Sn2As2Te5 [P-3m1], -1.5% equibiaxial strain in (0001) by r2SCANh (remark: doubtful) => computed minimum direct energy gap 0.476 eV